DFT results

SiBrI* → SiBr* + I* on Si-terminated TiSi(210) (b < c < a) was studied in harmonic transition-state theory on r²SCAN+rVV10//rev-vdW-DF2 (remark: the same calculation in rev-vdW-DF2 missed its lab check on barriers), where its decadic logarithm of the forward rate coefficient in s⁻¹ at 200 °C equals 10.7, its decadic logarithm of the forward rate coefficient in s⁻¹ at 300 °C equals 11.1, its decadic logarithm of the forward rate coefficient in s⁻¹ at 400 °C equals 11.3 and its 300 °C reverse rate constant per site at unit coverages, log10(k/s⁻¹) equals 12.2.
Within harmonic transition-state theory on optB88-vdW//rev-vdW-DF2, the CH₃CH(C)NC(CH₃)O* fragmentation step giving CH₃C(O)N* + CH₃CHC* on an Co(0001) slab (remark: the same calculation in rev-vdW-DF2 missed its lab check on barriers) is found to have a decadic logarithm of the forward rate coefficient in s⁻¹ at 200 °C of 5.1, a decadic logarithm of the forward rate coefficient in s⁻¹ at 300 °C of 6.5, a decadic logarithm of the forward rate coefficient in s⁻¹ at 400 °C of 7.5 and a 300 °C reverse rate constant per site at unit coverages, log10(k/s⁻¹) of 2.1.
An O atom (bonded to 1 Ga and 3 Zn; 3.49 Å from the defect) at interstitial H (charge -1; as a hydroxyl; nearest metals Zn at 2.5 Å, In at 2.6 Å, Zn at 2.6 Å, Zn at 2.9 Å and Zn at 3.0 Å) in amorphous 1:1:2 indium-gallium-zinc oxide was studied in HSE06 on r²SCAN geometries (remark: such values missed their lab check; a learned potential made the glass; it may ionize in a larger cell; metals trap two of the electrons, and in HSE06 such forms are almost never as stable as charge +1; includes a lasting rearrangement of the glass), where its ¹⁷O quadrupole coupling C_Q (eQV_zz/h) equals 2.70 MHz.
Within r²SCAN molecular dynamics, one impact of a neutral 6.8 eV Xe atom on bare Pt(111) (incident at 30° from the normal, on a line that passes 1.00 Å from Pt at the top and 1.90 Å from Pt at the top, slab at 0 K, depths below the host's highest atom, negative above it) (remark: one trajectory, not a mean) is found to have a change in potential energy ΔU at t = 382.4 fs of 1.08 eV.
Within transition-state theory on ωB97M-V//r²SCAN+rVV10, Mo(CO)6 adsorbed on a full inhibitor layer of ethanethiol (bound by EtSH + OH* → C2H5S* + H2O; 4.5 per nm²) on a-Al₂O₃ with a surface OH coverage of 7.2 per nm² (in-plane cell area 1.11 nm², pressure of the gas 10 Pa) (remark: not checked against measurements; one patch of a glass that a learned potential made; the slab has a lower form; with estimated vibrations) is found to have a log10 of the equilibrium site occupancy (fraction of sites) by the intact molecule at 250 °C, neglecting reactions of -8.0.
heavily titanium-doped ZnO (P63mc, 6.25% of the zinc replaced, 2.6×10²¹ dopant atoms/cm³) (periodically repeated neutral dopants, lattice constants fixed at the undoped r2SCAN values, no SOC) was studied in r²SCAN (remark: the same calculation in HSE06 missed its lab check), where its theoretical bandgap shift upon doping, measured between the host-like band edges equals 0.017 eV.
Within r²SCAN, an In atom (bonded to 5 O at 2.02 to 2.28 Å) in amorphous 5:1:3 indium-gallium-zinc oxide (pristine structure from quench run 4) (remark: such values missed their lab check, which had only other elements; a learned potential made the glass) is found to have a ¹¹⁵In C_Q of -165 MHz and an asymmetry parameter η of the electric field gradient tensor of 0.82.
a parallel bilayer of MoS2 in AbA BcB stacking (sites lettered from the bottom, anions in capitals, doped by two symmetric gates, carriers at 300 K, atoms held fixed) was studied in r²SCAN+rVV10 (remark: not checked against measurements), where its fraction of carriers in layer 1 from the bottom at an electron density of 0.3×10¹³ cm⁻² equals 0.77, its fraction of carriers in layer 2 from the bottom at an electron density of 0.3×10¹³ cm⁻² equals 0.23, its fraction of carriers in layer 1 from the bottom at an electron density of 1×10¹³ cm⁻² equals 0.65, its fraction of carriers in layer 2 from the bottom at an electron density of 1×10¹³ cm⁻² equals 0.35, its fraction of carriers in layer 1 from the bottom at an electron density of 3×10¹³ cm⁻² equals 0.57 and its fraction of carriers in layer 2 from the bottom at an electron density of 3×10¹³ cm⁻² equals 0.43.
Within DD-PBE0, F_i defect in amorphous In-Zn oxide, cation ratio In:Zn = 2:1 (site occupied as fluoride at defect charge -1, F shared by two In cations 2.19 and 2.22 Å away, electron chemical potential at the CBM, ½F₂ reference state) (remark: a learned potential made the glass; not checked against measurements; one site in one model) is found to have an E_f (q = -1) of -3.00 eV.
the aqueous conversion of [Zn(NO3)2(H2O)4] (octahedral, singlet, ligand bound by 2 O) to [Zn(NO3)2(H2O)2] (octahedral, singlet, ligand bound by 4 O) (balanced by liquid water; ligand, in any protonation state: nitrate) was studied in ωB97M-V/SMD//B3LYP-D4 with no outer waters (remark: not checked against measurements), where its standard-state Gibbs free energy change (25 °C) equals -2.3 kJ mol⁻¹.
the aqueous cleavage of the Si-Cl bond of Si(OSiH3)(OH)2-Cl (a cluster model of SiO2 with leftover Cl) by water (3 further explicit waters, in pure water, an alternative to the lowest path found, associative path) was studied in r²SCAN-D4/SMD//B3LYP-D4 (remark: this method missed its lab check), where its effective activation Gibbs energy at 25 °C (maximum rise above the lowest preceding minimum, reactants included) equals 39.3 kJ mol⁻¹.
An O atom (of a hydroxyl; neighbours Ga at 1.90 Å (which has 4 O), In at 2.26 Å (5 O); H at 0.975 Å; 0.97 Å from the defect) at interstitial H (charge -1; as a hydroxyl; nearest metals Ga at 2.3 Å, Ga at 2.8 Å, In at 2.9 Å, Zn at 2.9 Å and In at 3.3 Å) in amorphous 2:2:1 indium-gallium-zinc oxide was studied in r²SCAN (remark: such values missed their lab check; a learned potential made the glass; metals trap two of the electrons, and in HSE06 such forms are almost never as stable as charge +1; includes a lasting rearrangement of the glass), where its ¹⁷O quadrupole coupling C_Q (eQV_zz/h) equals 7.10 MHz and its asymmetry parameter η of the electric field gradient tensor equals 0.71.
a single Mo adatom on the Ru(0001) surface whose outermost layer is one-quarter Zr was studied in PBEsol (remark: not checked against measurements; the added element's arrangement is assumed), where its E_a for hopping along the fast-diffusion direction equals 2.109 eV.
The etch step *NbF2 + *F → NbF3(g) (the Nb is an adatom, and takes F from the terrace) on (110) surface of niobium carrying 7.3 F per nm² on the terrace (1.23 nm^2 surface supercell) was studied in rev-vdW-DF2//r²SCAN+rVV10 (remark: not checked against measurements; a structure isn't fully relaxed), where its reaction energy to the adsorbed product in its most stable configuration found equals 0.38 eV.
Within optB88-vdW//rev-vdW-DF2, the reaction AlH2(acac)* → AlH(acac)* + H* on Cu(111) (acac: acetylacetonate) (remark: the same calculation in rev-vdW-DF2 missed its lab check; the saddle is mainly another motion than the bond's breaking; further bonds break past the saddle) is found to have a forward barrier E_a,fwd, referenced to the adsorbed reactant of 0.23 eV and an apparent activation energy relative to the gas-phase reactant of -1.14 eV.
An O atom (bonded to 1 In and 2 Ga; to 2 In and 2 Ga without the defect; 2.20 Å from the defect) at an O vacancy holding one H (charge -1; as H on metal; the missing O was bonded to 1 In and 3 Ga; nearest metals Ga at 1.5 Å, Ga at 2.1 Å, Ga at 2.1 Å, In at 2.3 Å and In at 3.5 Å) in In-Ga-O in the amorphous phase (In:Ga at. ratio 1:5) was studied in r²SCAN (remark: such values missed their lab check; a learned potential made the glass; metals trap two of the electrons, and in HSE06 such forms are almost never as stable as charge +1), where its ¹⁷O quadrupole coupling C_Q (eQV_zz/h) equals 3.01 MHz and its asymmetry parameter η of the electric field gradient tensor equals 0.85.
SiGe:Sn (F-43m, N_Sn = 7.3×10²⁰ cm⁻³, 3.12% of Ge sites) (chemically ordered alloy, periodic neutral impurities, r2SCAN lattice of the undoped host, spin-orbit coupling neglected) was studied in LAK on r²SCAN geometries (remark: not checked against measurements), where its host-band free-carrier density normalised to the dopant density equals 0.00.
lutetium-doped wurtzite AlN (16.7% of cation sites) ((0001) film biaxially strained by 0%, one Al₄₀Lu₈N₄₈ SQS, P reversal in 48 f.u., lowest path found, path unconstrained) was studied in r²SCAN (remark: not checked against measurements), where its ferroelectric switching barrier equals 73.0 meV per formula unit.
Within ωB97M-V//ωB97X-D3(BJ), the gas-phase dissociation GeH(vinyl)⁻ → Ge(vinyl)⁻ + H (remark: not checked against measurements) is found to have a ΔE of dissociation at 0 K of 2.88 eV.
Within r²SCAN+rVV10, wurtzite AlN co-doped with Mg (8.33% of cation sites) and Hf (8.33% of cation sites) ((0001) film, in-plane biaxial strain -3%, a single quasi-random Al₄₀Mg₄Hf₄N₄₈ configuration) (remark: not checked against measurements) is found to have an a lattice parameter of 3.076 Å and a lattice constant c of 5.105 Å.
Within ωB97M-V/C-PCM//B3LYP-D4, the aqueous-phase reaction of HF with Si(SiH₃)F₂-SiH₃ (Si cluster model) that breaks the Si-Si bond (extra explicit waters: 3, etchant: 1 M, mechanism: associative) (remark: this method missed its lab check) is found to have a complexation free energy at 25 °C (reactant complex minus separated reactants) of 23.9 kJ mol⁻¹, a ΔG at 25 °C from the separated reactants to the first transition state (Si–F bond formation with hydrogen transfer) of 29.8 kJ mol⁻¹, a Gibbs free energy of the intermediate (adduct) relative to the separated reactants at 25 °C of 30.3 kJ mol⁻¹, a TS2 free energy relative to the sum of the isolated reactants (Si-Si breaking, transfer of 2 H, T = 25 °C) of 81.4 kJ mol⁻¹ and a ΔG(separated reactants → product complex) at 25 °C of -85.1 kJ mol⁻¹.
gaseous Al(CH3)2Br (10 Pa diluted in 100 Pa N₂) was studied in unimolecular rate theory on CCSD(T)//PBE0-D3(BJ) (remark: the same calculation in ωB97M-V missed its lab check on main-group rates), where its upper-limit log10 k_tot (k_tot in s⁻¹), single-step unimolecular dissociation, all channels, 100 °C equals -30.1, its upper-limit log10 k_tot (k_tot in s⁻¹), single-step unimolecular dissociation, all channels, 200 °C equals -19.9, its upper-limit log10 k_tot (k_tot in s⁻¹), single-step unimolecular dissociation, all channels, 300 °C equals -13.3, its upper-limit log10 k_tot (k_tot in s⁻¹), single-step unimolecular dissociation, all channels, 400 °C equals -8.7 and its minimum possible temperature for the overall single-step unimolecular decomposition rate to reach 0.01 s⁻¹ equals 630 °C.
An In atom (bonded to 5 O and 1 H; to 6 O without the defect; 1.87 Å from the defect) at an O vacancy holding one H (charge +1; as H on metal; the missing O was bonded to 3 In and 1 Zn; nearest metals Zn at 2.0 Å, In at 2.1 Å, In at 2.2 Å, In at 2.7 Å and Zn at 2.8 Å) in In-Zn-O in the amorphous phase (In:Zn at. ratio 1:3) was studied in HSE06 on r²SCAN geometries (remark: such values missed their lab check, which had only other elements; a learned potential made the glass), where its ¹¹⁵In C_Q equals -223 MHz.
Within r²SCAN, wurtzite GaN with Sc on 25% of the cation sites ((0001) film at +1% biaxial strain, one quasi-random Ga36Sc12N48 cell) (remark: not checked against measurements) is found to have a static dielectric constant perpendicular to c at fixed strain of 10.71 and a κ_33 (static, fixed strain) of 13.10.